Task: estimate the DFT-r2SCAN result for MgAu2ZnAl (space group P3m1) (remark: metallic, and in good metals electrons carry most of the heat).
Answer: electronic thermal conductivity by Wiedemann Franz at 300 K 89 W/(m K), bulk over shear modulus 2.47, longitudinal sound speed 4.04 km/s, transverse sound speed 2.07 km/s, mean sound speed 2.32 km/s, Debye temperature 264 K and minimum lattice thermal conductivity 0.66 W/(m K)

Q: What does r2SCAN+U give for Na3Co(NO2)6 (space group R-3)?
A: The nearest neighbours (N–O) is 1.23 Å, the nearest neighbours (Co–N) is 1.97 Å and the nearest neighbours (Na–O) is 2.31 Å.

Task: estimate the DFT-r2SCAN result for CaAu3Sn (space group P4/nmm).
Answer: mean Bader charge (Ca) 1.49 e, mean Bader charge (Au) -0.58 e and mean Bader charge (Sn) 0.25 e

Q: What does DFT-r2SCAN give for Rb2MgZnF6 (space group P4/mmm)?
A: The electrons per atom (filled shells, Rb 4p) is 6.0, the band centre from the valence band top (filled shells, Rb 4p) is -7.19 eV, the electrons per atom (filled shells, Zn 3d) is 10, the band centre from the valence band top (filled shells, Zn 3d) is -2.96 eV, the electrons per atom (filled shells, F 2p) is 5.8 and the band centre from the valence band top (filled shells, F 2p) is -1.97 eV.

Task: estimate the r2SCAN shifted to the HSE06 gap result for Cs2TiH4F10 (space group P21/c).
Answer: refractive index at long wavelengths 1.45, electronic permittivity 2.11, refractive index at 589 nm 1.46, birefringence at long wavelengths 0.044, birefringence at 589 nm 0.045 and Abbe number 68

Q: What does DFT-r2SCAN give for SrIrIn (space group C2/m)?
A: The states at the Fermi level per eV per atom of its element (Sr 4d) is 0.40, the states at the Fermi level per eV per atom of its element (Ir 5d) is 0.74, the states at the Fermi level per eV per atom of its element (In 5s) is 0.061 and the states at the Fermi level per eV per atom of its element (In 5p) is 0.57.

Q: What does DFT-r2SCAN give for Hf4Pd2In5 (space group P2/m)?
A: The states at Fermi level with spin-orbit coupling is 0.50 per eV per atom.

Task: estimate the DFT-r2SCAN result for Mg4Ni (space group I4/m).
Answer: interband ε2 (0.5 eV) 101, interband ε2 (0.75 eV) 44, interband ε2 (1 eV) 45, interband ε2 (1.25 eV) 41, interband ε2 (1.5 eV) 27 and interband ε2 (2 eV) 32

Task: estimate the DFT-r2SCAN result for Fe3Ni2Ir4 (space group C2/m).
Answer: states at the Fermi level per eV per atom of its element (Fe 3d) 0.61, states at the Fermi level per eV per atom of its element (Ni 3d) 0.88 and states at the Fermi level per eV per atom of its element (Ir 5d) 0.79

Q: What does r2SCAN shifted to the HSE06 gap give for Ca3Ga2As4 (space group Pnnm)?
A: The computed onset above band gap is 0.12 eV, the onset of direct absorption at 10 per μm is 2.51 eV, the direct absorption at 589 nm is 6.5 per μm and the efficiency of an ideal solar cell 0.5 μm thick by direct absorption is 24.2 %.

Task: estimate the DFT-r2SCAN result for TbCu2In (space group Fm-3m).
Answer: elastic constant (C11) 144 GPa, elastic constant (C12) 71.6 GPa and elastic constant (C44) 49.9 GPa

Task: estimate the r2SCAN+rVV10 result for BaBi2F12 (space group P1).
Answer: mean Bader charge (Ba) 1.79 e, mean Bader charge (Bi) 3.01 e and mean Bader charge (F) -0.65 e

Task: estimate the DFT-r2SCAN result for Sr2MgSn8 (space group P4/mmm).
Answer: unscreened plasma energy of free electrons 5.77 eV, least unscreened plasma energy over polarisations 5.65 eV, lowest plasmon 12.81 eV, plasmonic quality −ε1/ε2 at 633 nm 1.5, sunlight absorbed by an opaque piece 19 % and daylight through a 10 nm film 23 %

Q: What does DFT-r2SCAN give for iridium-193 Mössbauer spectra of Ba2FeIr3O12 (space group R-3m)?
A: The isomer shift against Ir metal (Ir) is 0.20 mm/s.

Task: estimate the DFT-r2SCAN result for TiRu3O8 (space group Immm).
Answer: resistivity times mean free path along worst axis 63.9 ×10⁻¹⁶ Ω m²

Q: What does DFT-r2SCAN give for NiRh2Pt (space group P4/mmm)?
A: The permittivity at 633 nm (ε1) is -27 and the permittivity at 633 nm (ε2) is 28.

Task: estimate the r2SCAN+rVV10 result for C16H8Ag2F6N2O4 (space group C2/c).
Answer: bulk over shear modulus 3.00, longitudinal sound speed 3.20 km/s, transverse sound speed 1.54 km/s, mean sound speed 1.73 km/s, Debye temperature 233 K and minimum lattice thermal conductivity 0.72 W/(m K)

Q: What does DFT-HSE06 give for ordered Sn0.5Ge0.5Te (space group Pnma)?
A: The computed least direct gap is 0.96 eV, the computed band gap with spin-orbit coupling is 0.48 eV and the computed least direct gap with spin-orbit coupling is 0.85 eV.

Task: estimate the DFT-r2SCAN result for CuAuF5 (space group P-1).
Answer: elastic constant (C44) 15.1 GPa, elastic constant (C55) 13.6 GPa, elastic constant (C66) 19.0 GPa, elastic constant (C14) 0.2 GPa, elastic constant (C15) -3.6 GPa and elastic constant (C16) 1.1 GPa

Q: What does DFT-r2SCAN give for LaIr2P (space group P6222)?
A: The electrons per atom (filled shells, P 3p) is 3.4 and the band centre from the Fermi level (filled shells, P 3p) is -5.12 eV.

Task: estimate the r2SCAN+rVV10 result for C18H8B2N4S4 (space group P-1).
Answer: distance to the next valence band 0.04 eV

Q: What does DFT-HSE06 give for CuPO3F (copper monofluorophosphate) (space group P-1)?
A: The sizes of the largest moments within atomic spheres (Cu) is 0.80 μB.

Task: estimate the r2SCAN+rVV10 result for Y8BTe3Se3 (space group R-3m).
Answer: states at the Fermi level per eV per atom of its element (Y 4d) 0.84, states at the Fermi level per eV per atom of its element (B 2p) 0.067, states at the Fermi level per eV per atom of its element (Te 5s) 0.005, states at the Fermi level per eV per atom of its element (Te 5p) 0.071 and states at the Fermi level per eV per atom of its element (Se 4p) 0.049

Q: What does DFT-r2SCAN give for SrHfPt2 (space group P4/mmm)?
A: The elastic constant (C11) is 163 GPa, the elastic constant (C12) is 83.2 GPa, the elastic constant (C13) is 62.7 GPa, the elastic constant (C33) is 167 GPa, the elastic constant (C44) is 32.6 GPa and the elastic constant (C66) is 48.7 GPa.

Task: estimate the DFT-r2SCAN result for La2Ni3RuSn4 (space group P-4m2).
Answer: quadrupole coupling size (Ru) 39.3 MHz and highest NQR line (Ru) 11.8 MHz

Q: What does DFT-r2SCAN give for SrCa2H6 (space group Immm)?
A: The mean electron effective mass is 0.55 electron masses.

Task: estimate the DFT-r2SCAN result for Ba8RhPd2In (space group P2/m).
Answer: states at the Fermi level 0.56 per eV per atom

Task: estimate the r2SCAN+rVV10 result for C14H9BrN2O2 (space group P21).
Answer: mean Bader charge (C) 0.19 e, mean Bader charge (H) 0.14 e, mean Bader charge (O) -1.00 e, mean Bader charge (N) -0.93 e and mean Bader charge (Br) -0.07 e

Q: What does DFT-r2SCAN give for Ti4CSb2P (space group P-3m1)?
A: The resistivity times mean free path along worst axis is 19.9 ×10⁻¹⁶ Ω m².

Q: What does DFT-r2SCAN give for Ca2Au3Al (space group Fmmm)?
A: The nearest neighbours (Au–Al) is 2.50 Å and the nearest neighbours (Ca–Au) is 3.16 Å.

Task: estimate the DFT-r2SCAN result for ZrGe2O6 (space group C2/c).
Answer: electron density of states mass 1.0 m_e, effective density of conduction states at 300 K 2.6e+19 per cm³, distance to the next conduction band 0.91 eV, hole mass 3.8 m_e, hole density of states mass 5.8 m_e and effective density of valence states at 300 K 3.5e+20 per cm³

Task: estimate the DFT-r2SCAN result for Sc2CrRe3 (space group R-3m).
Answer: plasma frequency 3.94 eV, rms Fermi velocity 4.51 ×10⁵ m/s, resistivity times mean free path 15.7 ×10⁻¹⁶ Ω m², lowest plasma frequency 1.84 eV, highest plasma frequency 4.65 eV and resistivity times mean free path along best axis 11.6 ×10⁻¹⁶ Ω m²